First-principles data

HfNbTaTiC4 (P-1, #2) by r2SCAN -> DOS near EF (about ±0.4 eV) 0.277 states/eV per atom